Calculated properties

| compound | theory | remark | result |
|---|---|---|---|
| a-Sn0.29Zn0.29In0.28Ge0.14O1.57 | r2SCAN meta-GGA | a learned potential made the glass | static dielectric constant 14.7 |
| amorphous Zn37Ga36In27 oxide | r2SCAN with HSE06's shift | a learned potential made the glass | refractive index at 633 nm 2.014 |